When PtCoO₂(011̄2) (R3̄m)/LaVO₄(011) (P2₁/c) is calculated with r²SCAN+rVV10 with HSE06 band edges (remark: this method failed a lab check: a barrier's change between two metals on one substrate), the electron barrier is 1.34 eV and the hole barrier is 3.78 eV.

We ran r²SCAN+rVV10 with HSE06 band edges on Cmcm NbB(010) on P42/mnm MgF2(100) (remark: this method failed a lab check: a barrier's change between two metals on one substrate) and found that its electron barrier is 2.29 eV and its hole barrier is 7.34 eV.

When Fm-3m NbN(100) on Pmn21 Cu2MgSiSe4(010) is calculated with r²SCAN+rVV10 with HSE06 band edges (remark: this method failed a lab check: a barrier's change between two metals on one substrate), the electron barrier is 0.410 eV and the hole barrier is 1.71 eV.

We ran r²SCAN+rVV10 with HSE06 band edges on Au(110) (Fm3̄m)/Rb₂SnCl₆(110) (Fm3̄m) (remark: this method failed a lab check: a barrier's change between two metals on one substrate) and found that its electron barrier is 0.211 eV and its hole barrier is 3.56 eV.

When ZrN on GaAs is measured, the Schottky barrier for electrons is 0.92 eV (n-type, after 900 C 10 s anneal, I-V). When the GaAs(001)/ZrN interface is calculated with r²SCAN with HSE06 band edges (remark: this method failed a lab check: a barrier's change between two contacts on one III–V crystal; this method failed a lab check: a barrier's change between two nitrides or other such compounds on Si or Ge), the electron barrier is 0.539 eV and the hole barrier is 0.686 eV.

When the Ti₃C₂Cl₂/single-layer WSSe (Se side down) junction is calculated with r²SCAN+rVV10 with HSE06 band edges (remark: this method failed a lab check: a barrier's change between two contacts, against spectra), the electron barrier is 1.33 eV and the hole barrier is 0.604 eV.

We ran r²SCAN+rVV10 with HSE06 band edges on RuO₂(100) (P4₂/mnm)/CaP(101̄0) (P6̄2m) (remark: this method failed a lab check: a barrier's change between two metals on one substrate) and found that its electron barrier is 0.838 eV and its hole barrier is 0.189 eV.

We ran r²SCAN+rVV10 with HSE06 band edges on YGe(111) (Cmcm)/CaO(100) (Fm3̄m) (remark: this method failed a lab check: a barrier's change between two metals on one substrate) and found that its electron barrier is 1.81 eV and its hole barrier is 3.50 eV.

When Co(0001) on an AlF₃(112̄0) (rhombohedral trifluoride structure) substrate is calculated with r²SCAN+rVV10 with HSE06 band edges, the electron barrier is 2.00 eV.

We ran r²SCAN+rVV10 with HSE06 band edges on HfRu(110) (Pm3̄m)/Al₄SiC₄(101̄0) (P6₃mc) (remark: this method failed a lab check: a barrier's change between two metals on one substrate) and found that its electron barrier is 0.923 eV and its hole barrier is 1.01 eV.

When P63/mmc MnAs(10-10) on F-43m BP(110) is calculated with r²SCAN+rVV10 with HSE06 band edges (remark: this method failed a lab check: a barrier's change between two metals on one substrate), the electron barrier is 1.23 eV and the hole barrier is 0.716 eV.

When the TiN(110)/single-layer InSe junction is calculated with r²SCAN+rVV10 with HSE06 band edges (remark: the sheet didn't stay whole; this method failed a lab check: a barrier's change between two contacts, against spectra), the electron barrier is 0.629 eV and the hole barrier is 1.78 eV.

We ran r²SCAN+rVV10 with HSE06 band edges on P-6m2 LiPd(0001) on I4/mmm Ba2ZrS4(001) (remark: this method failed a lab check: a barrier's change between two metals on one substrate) and found that its electron barrier is -0.0963 eV and its hole barrier is 1.46 eV.

When Fm-3m Ag(111) on P-3m1 MgI2(0001), fit 2 is calculated with r²SCAN+rVV10 with HSE06 band edges (remark: this method failed a lab check: a barrier's change between two metals on one substrate), the electron barrier is 1.06 eV and the hole barrier is 3.08 eV.

When the Al(100)/single-layer WSe₂ junction is calculated with r²SCAN+rVV10 with HSE06 band edges (remark: this method failed a lab check: a barrier's change between two contacts, against spectra), the electron barrier is 0.849 eV and the hole barrier is 0.900 eV.

We ran r²SCAN+rVV10 with HSE06 band edges on Mo(110) on a MgTiO₃(101̄4) (ilmenite structure) substrate and found that its electron barrier is 0.903 eV.

We ran r²SCAN+rVV10 with HSE06 band edges on CoSi(100) (P2₁3)/Ca₄Sb₂O(001) (I4/mmm) (remark: this method failed a lab check: a barrier's change between two metals on one substrate) and found that its electron barrier is 0.537 eV and its hole barrier is 0.827 eV.

When YSb(100) (Fm3̄m)/CaCN₂(011̄2) (R3̄m) is calculated with r²SCAN+rVV10 with HSE06 band edges (remark: this method failed a lab check: a barrier's change between two metals on one substrate), the electron barrier is 2.27 eV and the hole barrier is 2.58 eV.

We ran r²SCAN+rVV10 with HSE06 band edges on Sn(100) on an Y₂SiO₅(001) (X2 oxyorthosilicate structure) substrate and found that its electron barrier is 3.26 eV.

We ran r²SCAN with HSE06 band edges on the Si(001)/NbC interface (remark: this method failed a lab check: a barrier's change between two nitrides or other such compounds on Si or Ge) and found that its electron barrier is 0.220 eV and its hole barrier is 0.899 eV.

When Pm-3m ErMg(110) on Pnma YAlO3(001) is calculated with r²SCAN+rVV10 with HSE06 band edges (remark: this method failed a lab check: a barrier's change between two metals on one substrate; 4f levels left out), the electron barrier is 2.60 eV and the hole barrier is 4.76 eV.

When Pd(100) (Fm3̄m)/Ga₄GeO₈(201̄) (C2/m) is calculated with r²SCAN+rVV10 with HSE06 band edges (remark: this method failed a lab check: a barrier's change between two metals on one substrate), the electron barrier is -0.106 eV and the hole barrier is 4.35 eV.

We ran r²SCAN+rVV10 with HSE06 band edges on Im-3m Ta(111) on I41/a BaMoO4(001) (remark: this method failed a lab check: a barrier's change between two metals on one substrate) and found that its electron barrier is 0.741 eV and its hole barrier is 4.78 eV.

When In on AlGaSb2(001) is calculated with r²SCAN with HSE06 band edges (remark: this method failed a lab check: a barrier's change between two contacts on one III–V crystal; this method failed a lab check: a barrier's change between two nitrides or other such compounds on Si or Ge), the electron barrier is 0.639 eV and the hole barrier is 0.209 eV.

We ran r²SCAN with HSE06 band edges on Sb on AlSb(110) (remark: this method failed a lab check: a barrier's change between two contacts on one III–V crystal; this method failed a lab check: a barrier's change between two nitrides or other such compounds on Si or Ge) and found that its electron barrier is 0.910 eV and its hole barrier is 0.661 eV.

We ran r²SCAN+rVV10 with HSE06 band edges on monolayer InSe on TiS2 (remark: this method failed a lab check: a barrier's change between two contacts, against spectra) and found that its electron barrier is 1.71 eV and its hole barrier is 0.701 eV.

When C(0001) (P6₃/mmc)/ZnPdF₆(0001) (R3̄) is calculated with r²SCAN+rVV10 with HSE06 band edges (remark: this method failed a lab check: a barrier's change between two metals on one substrate), the electron barrier is 0.422 eV and the hole barrier is 3.48 eV.

We ran r²SCAN+rVV10 with HSE06 band edges on Tl(0001) (P6₃/mmc)/Rb₂Te(111) (Fm3̄m) (remark: this method failed a lab check: a barrier's change between two metals on one substrate) and found that its electron barrier is 0.914 eV and its hole barrier is 1.61 eV.

We ran r²SCAN+rVV10 with HSE06 band edges on the PdTe₂/single-layer MoSSe (Se side down) junction (remark: this method failed a lab check: a barrier's change between two contacts, against spectra) and found that its electron barrier is 1.08 eV and its hole barrier is 0.870 eV.

When Co₂B(211) (I4/mcm)/KLaO₂(101̄4) (R3̄m) is calculated with r²SCAN+rVV10 with HSE06 band edges (remark: this method failed a lab check: a barrier's change between two metals on one substrate), the electron barrier is 1.85 eV and the hole barrier is 3.28 eV.

We ran r²SCAN+rVV10 with HSE06 band edges on SrSn(010) (Cmcm)/Cu₂O(111) (Pn3̄m) (remark: this method failed a lab check: a barrier's change between two metals on one substrate) and found that its electron barrier is 0.320 eV and its hole barrier is 1.63 eV.

When TaO₂(100) (P4₂/mnm)/AlAsO₄(011̄2) (P3₁21), fit 2 is calculated with r²SCAN+rVV10 with HSE06 band edges (remark: this method failed a lab check: a barrier's change between two metals on one substrate), the electron barrier is 2.02 eV and the hole barrier is 4.21 eV.